First-principles data

With HISS, we obtain for a (110)-oriented surface of Al4PtIr3 [P4/mmm, tetragonal] (slab thickness = 10.3 Å) a vacuum work function of 5.1 eV.
Calculations on a (11-20)-oriented surface of PtY2Te [R-3m, rhombohedral] (slab thickness = 10.2 Å) with HISS yield a vacuum work function of 3.4 eV.
With r2SCAN, we obtain for a film, in (001) orientation, of Bi2SnBa (thickness ≈ 9 Å, indices referred to the ordered cell, Sb substituted for the outermost Bi) a vacuum work function of 4.3 eV.
Calculations on the (110) surface of MgRh2Al [P4/mmm] (8.5 Å film) with r2SCAN yield a vacuum work function of 4.5 eV.